First-principles data

Crystal & Space group & Method & Remark & Result \\
\hline
InFeCsF6 & C2 & r2SCAN+U & - & Fe–F nearest-neighbor distance 2.07 Å; In–F nearest-neighbor distance 2.08 Å; Cs–F nearest-neighbor distance 3.01 Å \\
FeBPO6H2 & P3_221 & r2SCAN+U & - & H–O nearest-neighbor distance 0.97 Å; B–O nearest-neighbor distance 1.45 Å; P–O nearest-neighbor distance 1.52 Å; Fe–O nearest-neighbor distance 2.10 Å \\
Sc2YSe & Cmcm & r²SCAN & - & Y 4d electron count per atom (filled states) 2.2; mean energy of the filled yttrium 4d states measured from the Fermi level -1.40 eV; Sc 3d electron count per atom (filled states) 1.9; mean energy of the filled scandium 3d states measured from the Fermi level -1.18 eV; Se 4p electron count per atom (filled states) 4.6; mean energy of the filled selenium 4p states measured from the Fermi level -5.13 eV \\
NbLi8O6 & P-1 & r²SCAN & - & stiffness matrix element C24 -0.4 GPa; stiffness matrix element C25 -23.3 GPa; stiffness matrix element C26 -4.2 GPa; stiffness matrix element C34 2.8 GPa; stiffness matrix element C35 -11.4 GPa; stiffness matrix element C36 3.2 GPa \\
Sn4Pd3RhBa2 & P-4m2 & r²SCAN & - & unscreened intraband plasma energy 4.22 eV; smallest principal value of unscreened ħω_p 2.70 eV; ħω of the lowest plasmon 11.37 eV; plasmonic quality factor −ε_1/ε_2 at 633 nm 0.69; solar absorptance of an opaque sample 37 %; luminous transmittance of a 10 nm thick film 42 % \\
UCe2S5 & Pnma & r²SCAN & - & cerium site moment 0.99 μB; uranium site moment 1.87 μB \\
ZnCoZrSc & F-43m & r²SCAN & - & imaginary part of the interband dielectric function at 3 eV 14; imaginary part of the interband dielectric function at 5 eV 7.2 \\
PtHfSc & Pnma & r²SCAN & - & average QTAIM charge of Sc 1.55 e; average QTAIM charge of Hf 1.48 e; average QTAIM charge of Pt -3.03 e \\
YCrSbO6 & P-31c & r2SCAN+U & - & O NQCC (absolute value) 3.91 MHz; frequency of the uppermost O NQR line 1.05 MHz \\
ZnRh2LaSi & P4/nmm & r²SCAN & - & plasma frequency ω_p 3.94 eV; r.m.s. Fermi speed 5.55 ×10⁵ m/s; ρ_0λ product 18.0 ×10⁻¹⁶ Ω m²; minimum plasma frequency 3.80 eV; ω_p,max 4.01 eV; best-axis ρλ 16.8 ×10⁻¹⁶ Ω m² \\
HoPm2Tl3Se6 & C2/m & r2SCAN+rVV10 & - & volume 29.3 Å³/atom \\
GaInSr2 & P4/mmm & r²SCAN & - & Sr–Ga nearest-neighbor distance 3.39 Å; Sr–In nearest-neighbor distance 3.50 Å \\
Cu5PtPd4 & P4/mmm & r²SCAN & - & ⟨V_Bader⟩(Pd) 15.5 Å³; ⟨V_Bader⟩(Pt) 17.2 Å³; ⟨V_Bader⟩(Cu) 10.6 Å³ \\
MnAs4S7 & C2/m & r2SCAN+rVV10 & - & electron effective mass 0.27 m_0 \\
C7H4Cl2N4 & P21/c & r2SCAN+rVV10 shifted to the HSE06 gap & - & refractive index in the long-wavelength limit 1.83; ε_∞ 3.34; n(589 nm) 1.88; Δn(λ → ∞) 0.394; birefringence at 589 nm 0.441; Abbe number 22 \\
CdLaPO & R-3m & r2SCAN shifted to the HSE06 gap & - & refractive index in the long-wavelength limit 2.75; ε_∞ 7.59; n(589 nm) 3.03; Δn(λ → ∞) 0.085; birefringence at 589 nm 0.117; direct absorption onset at α = 1 μm⁻¹ 2.68 eV \\
Zn3PtRh2Y3 & P-62m & r²SCAN & - & ⟨V_Bader⟩(Y) 15.1 Å³; ⟨V_Bader⟩(Rh) 25.8 Å³; ⟨V_Bader⟩(Pt) 25.0 Å³; ⟨V_Bader⟩(Zn) 16.3 Å³ \\
AuRhLaGe2 & P4/nmm & r²SCAN & - & product of resistivity and electron mean free path along the least favourable axis 20.2 ×10⁻¹⁶ Ω m² \\
Y3SBr7 & P3m1 & r2SCAN+rVV10 & - & Y–S nearest-neighbor distance 2.62 Å; Y–Br nearest-neighbor distance 2.80 Å \\
BAM (AlMgB14) & - & r²SCAN & - & principal component of the electric field gradient at the magnesium site -0.93 ×10²¹ V/m²; asymmetry parameter of the electric field gradient at Mg 0.81; Mg NQCC (absolute value) 4.46 MHz; frequency of the uppermost Mg NQR line 1.22 MHz; principal component of the electric field gradient at the aluminum site 3.27 ×10²¹ V/m²; asymmetry parameter of the electric field gradient at Al 0.92 \\
C7H4BClF3KO & P2_1/c & r2SCAN+rVV10 & - & average QTAIM charge of K 0.91 e; average QTAIM charge of H 0.08 e; average QTAIM charge of B 2.37 e; average QTAIM charge of C 0.06 e; average QTAIM charge of O -1.19 e; average QTAIM charge of Cl -0.24 e \\
Pt5TlP & P4/mmm & r²SCAN & - & stiffness matrix element C11 280 GPa; stiffness matrix element C12 228 GPa; stiffness matrix element C13 150 GPa; stiffness matrix element C33 301 GPa; stiffness matrix element C44 38.0 GPa; stiffness matrix element C66 123 GPa \\
Ti3MnCu2Se8 & R-3m & r²SCAN & - & Se 4p electron count per atom (filled states) 4.7; mean energy of the filled selenium 4p states measured from the Fermi level -3.50 eV \\
Cd2Ba3Sb4 & C2/m & r2SCAN+rVV10 & - & bulk elastic modulus 37 GPa \\
CuPd6Sb & P4/mmm & r²SCAN & - & unscreened intraband plasma energy 4.04 eV; smallest principal value of unscreened ħω_p 3.69 eV; plasmonic quality factor −ε_1/ε_2 at 633 nm 0.32; solar absorptance of an opaque sample 35 %; luminous transmittance of a 10 nm thick film 21 %; width of the hyperbolic frequency range 0.00 eV \\
Cu3Rh2Sr2 & C2/m & r²SCAN & - & imaginary part of the interband dielectric function at 3 eV 9.0; imaginary part of the interband dielectric function at 5 eV 4.4 \\
AuLaBaTeSe2 & Cmcm & r2SCAN+rVV10 & elastically unstable & stiffness matrix element C44 -16.6 GPa; stiffness matrix element C55 21.3 GPa; stiffness matrix element C66 30.2 GPa \\
ZnPtCaSr & Amm2 & r²SCAN & - & Pt 5d electron count per atom (filled states) 9.5; mean energy of the filled platinum 5d states measured from the Fermi level -3.00 eV; Zn 3d electron count per atom (filled states) 10; mean energy of the filled zinc 3d states measured from the Fermi level -7.47 eV \\
C12H12N10O10S2Zn & P-1 & r2SCAN+rVV10 & - & bulk elastic modulus 18 GPa \\
DyVO4 & I41/a & r2SCAN shifted to the HSE06 gap & - & n(E ⊥ c) at 589 nm 2.27; index of refraction for c-polarized light (589 nm) 2.15 \\
CrMo2V3 & Cmmm & r²SCAN & - & formation energy from the elements -0.06 eV per atom \\
PdRh4La7 & Cm & r²SCAN & - & ⟨V_Bader⟩(La) 25.6 Å³; ⟨V_Bader⟩(Rh) 31.8 Å³; ⟨V_Bader⟩(Pd) 31.7 Å³ \\